Simulation summary

Calculations on NiGe<sub>3</sub>P<sub>4</sub> [#121] with r²SCAN yield a rigidity modulus of 59.5 GPa, a tensile modulus of 147 GPa, a Poisson's ratio ν of 0.24, a theoretical density of 4.42 g/cm3, a bulk modulus B of 92.5 GPa and a universal anisotropy of 0.37. With r2SCAN+U, we obtain for Ca<sub>4</sub>Fe<sub>9</sub>O<sub>17</sub> [#1] a second-order elastic constant C<sub>44</sub> of 49.4 GPa, a second-order elastic constant C<sub>55</sub> of 48.4 GPa, a second-order elastic constant C<sub>66</sub> of 58.2 GPa, a second-order elastic constant C<sub>14</sub> of 0.1 GPa, a second-order elastic constant C<sub>15</sub> of 0.6 GPa and a second-order elastic constant C<sub>16</sub> of 1.6 GPa. With r²SCAN, we obtain for Mg<sub>2</sub>WCo<sub>5</sub>B<sub>2</sub> [#127] a zz component of the Mg electric-field-gradient tensor in its principal axis system of 0.44 ×10²¹ V/m², a η of the EFG at Mg of 0.56, a Mg quadrupolar coupling magnitude of 2.14 MHz, a max. NQR freq. (Mg) of 0.608 MHz, a zz component of the W electric-field-gradient tensor in its principal axis system of -16.3 ×10²¹ V/m² and a η of the EFG at W of 0.00. With r2SCAN+rVV10, we obtain for Na<sub>2</sub>Ce<sub>2</sub>NpS<sub>6</sub> [#12] a modulus of the Ce atomic spin moment with SO coupling of 0.92 μB, a modulus of the Np atomic spin moment with SO coupling of 2.85 μB and a total spin magnetic moment with spin-orbit coupling of 4.85 μB per formula unit. Calculations on Mg<sub>5</sub>MnO<sub>6</sub> [#12] with r2SCAN+U yield a m<sub>e</sub>* of 0.37 mₑ. Calculations on Zr<sub>2</sub>IrGe<sub>2</sub> [#127] with r²SCAN yield a ρλ figure of merit along the worst transport axis of 38.6 ×10⁻¹⁶ Ω m². With r²SCAN, we obtain for CoIr [#141] a cell volume per atom of 12.6 Å³ per atom. Calculations on Ta2NbRh [P42/mmc] with r²SCAN yield a rigidity modulus of 110 GPa, a tensile modulus of 285 GPa, a Poisson's ratio ν of 0.29, a theoretical density of 13.6 g/cm3, a bulk modulus B of 230 GPa and a universal anisotropy of 0.63. With r²SCAN, we obtain for BaCu<sub>2</sub>Al<sub>3</sub> [#63] a second-order elastic constant C<sub>11</sub> of 131 GPa, a second-order elastic constant C<sub>12</sub> of 46.2 GPa, a second-order elastic constant C<sub>13</sub> of 31.6 GPa, a second-order elastic constant C<sub>22</sub> of 134 GPa, a second-order elastic constant C<sub>23</sub> of 46.7 GPa and a second-order elastic constant C<sub>33</sub> of 163 GPa. Calculations on La<sub>3</sub>Mg<sub>4</sub>In<sub>4</sub> [#71] with r²SCAN yield a CIELAB lightness of 83, an a* value of -3, a yellowness (b*) of 2 and a metric chroma C*<sub>ab</sub> of 4. Calculations on cobalt(II) hexafluoroarsenate [#2] with r2SCAN+U+rVV10 yield a second-order elastic constant C<sub>44</sub> of 20.9 GPa, a second-order elastic constant C<sub>55</sub> of 19.2 GPa, a second-order elastic constant C<sub>66</sub> of 19.5 GPa, a second-order elastic constant C<sub>14</sub> of -4.5 GPa, a second-order elastic constant C<sub>15</sub> of -1.5 GPa and a second-order elastic constant C<sub>16</sub> of -1.9 GPa. With r2SCAN+rVV10, we obtain for Tl<sub>2</sub>YNpSe<sub>4</sub> [#10] a NN Y–Se separation of 2.87 Å, a NN Np–Se separation of 2.93 Å and a NN Tl–Se separation of 3.28 Å. With r2SCAN+U+rVV10, we obtain for manganese(IV) sulfate [#12] a Bader partial charge averaged over Mn sites of 2.04 e, a Bader partial charge averaged over S sites of 4.00 e and a Bader partial charge averaged over O sites of -1.26 e. With r²SCAN, we obtain for AlRuIrO<sub>6</sub> [#163] an electronic density of states N(E<sub>F</sub>) with SO coupling of 0.43 per eV per atom and a spin-orbit-corrected cohesive energy E<sub>coh</sub> of 5.27 eV per atom. Calculations on half-Heusler NiZnSb with r²SCAN yield a CIELAB lightness of 71, an a* value of 3, a yellowness (b*) of -17 and a metric chroma C*<sub>ab</sub> of 17. With r2SCAN with spin–orbit coupling, we obtain for thallium triiodide [#62] a valence-band spin-splitting energy of 0.00 meV, a k-linear spin-splitting coefficient of the valence band of 0.00 eV Å, a CB spin splitting of 0.00 meV and a coefficient α of the linear-in-k spin splitting in the conduction band of 0.00 eV Å. With r²SCAN, we obtain for YNiRh<sub>2</sub>Si<sub>2</sub> [#74] an average QTAIM atomic volume of Y of 14.7 Å3, an average QTAIM atomic volume of Ni of 13.4 Å3, an average QTAIM atomic volume of Rh of 18.8 Å3 and an average QTAIM atomic volume of Si of 12.2 Å3. Calculations on CaIn2Ga2 [I4/mmm] with r²SCAN yield a second-order elastic constant C<sub>11</sub> of 60.7 GPa, a second-order elastic constant C<sub>12</sub> of 56.5 GPa, a second-order elastic constant C<sub>13</sub> of 31.5 GPa, a second-order elastic constant C<sub>33</sub> of 104 GPa, a second-order elastic constant C<sub>44</sub> of 20.1 GPa and a second-order elastic constant C<sub>66</sub> of 16.4 GPa. With r2SCAN+rVV10, we obtain for C<sub>12</sub>H<sub>22</sub>Br<sub>2</sub>MgN<sub>10</sub>O<sub>6</sub> [#2] a m<sub>e</sub>* of 12.00 mₑ. With r²SCAN, we obtain for HfTaCo2H6 [Amm2] a PDOS(E<sub>F</sub>) of hafnium 5d orbitals per eV per atom of Hf of 0.38, a PDOS(E<sub>F</sub>) of tantalum 5d orbitals per eV per atom of Ta of 0.72, a PDOS(E<sub>F</sub>) of cobalt 3d orbitals per eV per atom of Co of 0.53 and a PDOS(E<sub>F</sub>) of hydrogen 1s orbitals per eV per atom of H of 0.012. With r²SCAN, we obtain for UPu4S10 [I4/m] a S 3p electron count per atom (filled states) of 4.4 and a centroid of the occupied S 3p PDOS (E<sub>F</sub> = 0) of -2.77 eV. Calculations on Mo<sub>5</sub>CoRh<sub>6</sub> [#71] with r²SCAN yield a heat of formation of -0.13 eV per atom. With r²SCAN, we obtain for ordered RuSe<sub>0.5</sub>S<sub>1.5</sub> [#4] an E<sub>g</sub> (r2SCAN, no SOC) of 0.71 eV. Calculations on the 193Ir Mössbauer spectrum of Hf3IrCu2 [P-3m1] with r²SCAN yield an Ir isomer shift δ (vs. Ir metal) of 2.29 mm/s. With r²SCAN, we obtain for LiCu<sub>3</sub>ZrS<sub>4</sub> [#215] a formation energy relative to the convex hull of 66 meV per atom, an atomization energy per atom of 4.36 eV per atom and a theoretical density of 3.96 g/cm3. With r²SCAN, we obtain for WNi<sub>2</sub>Rh<sub>3</sub> [#65] a plasma frequency ω<sub>p</sub> of 4.64 eV, a Fermi velocity v<sub>F</sub> (rms) of 3.70 ×10⁵ m/s, a ρ<sub>0</sub> × λ of 9.19 ×10⁻¹⁶ Ω m², a plasma frequency along the direction where it is lowest of 4.08 eV, a Drude plasma energy (maximum over directions) of 5.19 eV and a best-axis ρλ of 7.59 ×10⁻¹⁶ Ω m². With r²SCAN, we obtain for La2Pd3AgZn4 [P-4m2] a B<sub>0</sub> of 92 GPa. Calculations on Cu<sub>3</sub>Zn<sub>2</sub> [#43] with r²SCAN yield a second-order elastic constant C<sub>11</sub> of 240 GPa, a second-order elastic constant C<sub>12</sub> of 76.6 GPa, a second-order elastic constant C<sub>13</sub> of 101 GPa, a second-order elastic constant C<sub>22</sub> of 252 GPa, a second-order elastic constant C<sub>23</sub> of 90.6 GPa and a second-order elastic constant C<sub>33</sub> of 219 GPa. Calculations on BaPtGaAl<sub>2</sub> [#107] with r²SCAN yield a real permittivity ε′ at 633 nm of -7.7 and an optical dielectric constant (imaginary part, 633 nm) of 19. Calculations on Mg<sub>3</sub>RuRh<sub>2</sub>In<sub>3</sub> [#189] with r²SCAN yield an In quadrupolar coupling magnitude of 245 MHz and a max. NQR freq. (In) of 39.1 MHz. Calculations on rubidium tetrafluoromanganate(II) [#139] with r2SCAN+U shifted to the HSE06 gap yield a refractive index n (λ → ∞) of 1.47, an electronic part of the relative permittivity (ε<sub>el</sub>) of 2.16, an index of refraction n for 589 nm light of 1.48, a birefringence in the long-wavelength limit of 0.001, an optical anisotropy Δn (589 nm) of 0.001 and a V<sub>d</sub> of 81. With r²SCAN, we obtain for La<sub>3</sub>NiPt<sub>2</sub>Sn<sub>3</sub> [#189] (remark: metallic, and in good metals electrons carry most of the heat) a ratio of bulk to shear moduli (K/G) of 2.15, a compressional wave velocity of 3.99 km/s, a shear wave velocity of 2.14 km/s, a Debye velocity of 2.39 km/s, a T<sub>Debye</sub> of 248 K and a κ<sub>ph</sub>,min of 0.56 W/m·K.